{"formula": "cubic BaCrF₆", "sg": "Fm-3m", "case": "↑↑↓ spin order", "xc": "PBEsol", "remark": "doubtful: the smearing may have much effect on the result", "ΔE relative to the FM-initialised state [meV per Cr atom]": 4.435}
{"formula": "rhombohedral Ta₄Cr₃C₇", "sg": "R3", "case": "↑↑↓ spin order", "xc": "rMS-RPBEl", "remark": "doubtful: it includes the strain energy of another functional's geometry", "ΔE relative to the FM-initialised state [meV per Cr atom]": 45.09}
{"formula": "orthorhombic RuCrSb₂", "sg": "Pmc2₁", "case": "++−− spin pattern", "xc": "r2SCAN", "remark": "doubtful", "ΔE relative to the FM-initialised state [meV per Cr atom]": 97.34}
{"formula": "orthorhombic CrNiSi", "sg": "Pnma", "case": "magnetic moments in a 90° spiral", "xc": "r2SCAN", "remark": "doubtful", "ΔE relative to the FM-initialised state [meV per Cr atom]": 41.95}
{"formula": "CrNi3Te4", "sg": "R3m", "case": "spins 120° spiral", "xc": "PBEsol", "remark": "doubtful", "ΔE relative to the FM-initialised state [meV per Cr atom]": 36.83}